First-principles data

According to SG4, Y3Au2Mg3 in P-62m, no. 189 (in the unit cell of Y3Au2Ag3) has a D(E) averaged from about 0.2 eV below to about 0.2 eV above EF of 0.929 states/eV per atom. According to PET-OMat-S (machine-learned potential), ordered Mg0.6Hg0.4S0.2Te0.8 in R3m, no. 160 has a Voigt–Reuss–Hill shear modulus of 12.80 GPa, a Young's modulus E in the Hill approximation of 34.38 GPa, a c11 of 57.75 GPa, a c12 of 28.42 GPa, a c13 of 23.53 GPa and a c33 of 61.23 GPa. According to B3LYP, MgZn3Se2Te2 in P3m1 has a theoretical energy band gap of 1.96 eV. At the HSE06+D3 level, alpha-CO (at p = 0.5 GPa) shows a theoretical Eg^dir of 7.860 eV. At the r²SCAN level, Co2PtNi in Amm2, no. 38 ((100) biaxial strain, ε = -4.5%) shows a magnetic moment per atom of 1.23 Bohr magnetons per atom. At the r²SCAN level, CdSnAs2 in Ama2, no. 40 (+1.5% (001) biaxial strain, out-of-plane dimension fixed) shows a mean NN distance of 2.629 Å, a distance from tin to the closest atom in its first coordination shell of 2.563 Å and a longest Sn–X distance (X = first-shell neighbor) of 2.752 Å. At the GGA-PBEsol level, MnRhCoSi in F-43m, no. 216 ((001) biaxial strain, ε = -3%) shows a μ_orb of the most magnetic element of 0.021 Bohr magnetons and a total energy per atom referenced to zero strain of 18.13 meV atom⁻¹. At the r²SCAN-L level, Ag2Li2TiS4 in I-42m, no. 121 shows a median optical transition energy of 4.319 eV. At the DFT-LDA level, Sn4P5N3 in R3, no. 146 shows a D(E) averaged from about 0.4 eV below to about 0.4 eV above EF of 0.263 states/eV per atom. According to GGA-PBEsol, La2FeAlO6 in C2/m, no. 12 (+3% (001) biaxial strain, out-of-plane dimension fixed) (remark: doubtful) has a CBM effective mass of 2.21 m0. According to HSE, MgCd3Zn2S6 in Cm, no. 8 has a theoretical energy band gap of 2.70 eV. At the GGA-PBEsol level, Ti2Ir in Fd-3m, no. 227 ((111) biaxial strain, ε = +1.2%) shows an atomic volume of 16.2 Å³/atom. According to HSE, MgHgZnTe3 in Imm2, no. 44 (under +1.8% shear between [010] and [001]) has a theoretical energy band gap of 1.48 eV. According to r²SCAN, InAl5N6 in P3m1, no. 156 ((0001) biaxial strain, ε = -2%) has an atomic volume of 10.9 Å³/atom. According to DFT-LDA, Sn3Ge7Si2 in Cm, no. 8 ((010) biaxial strain, ε = -1%) has a D(E) averaged from about 0.4 eV below to about 0.4 eV above EF of 0.121 states/eV per atom. At the r²SCAN+D3(BJ) level, C4H8N10O8 in P-1 (remark: without LO-TO splitting) shows a highest optical phonon frequency at Γ of 3472 1/cm.